{"formula": "monoclinic ordered Ag2Se0.5Te0.5", "sg": "Pc, no. 7", "xc": "GGA-PBEsol", "remark": "without LO-TO splitting", "highest-frequency Γ mode without LO–TO splitting [cm^-1]": 163}
{"formula": "trigonal AlAs3BIn", "sg": "P3m1, no. 156", "xc": "MACE-MPA-0 (machine-learned potential)", "remark": "without LO-TO splitting", "highest-frequency Γ mode without LO–TO splitting [cm^-1]": 446}